Calculated properties

| Crystal | System | Method | Remark | O 1s binding energy shift without final-state effects, relative to the O average in the defect-free film [eV] | Defect-induced initial-state shift in the O 1s binding energy of the same atom [eV] |
|---|---|---|---|---|---|
| reduced-density amorphous InGaZnO4 (ρ = 5.24 g cm⁻³) | O atom (bonded to 2 In and 1 Ga; 3.70 Å from the defect) at interstitial H (charge -1; as a hydroxyl; nearest metals Zn at 2.3 Å, Zn at 2.6 Å, In at 2.9 Å, In at 3.0 Å and In at 3.3 Å) | DFT-r2SCAN | not checked against measurements; a learned potential made the glass; metals trap two of the electrons, and in HSE06 such forms are almost never as stable as charge +1; without the cell's charged background, about 0.2 eV higher per unit of positive charge; with the core hole its sign may differ | -0.18 | -0.01 |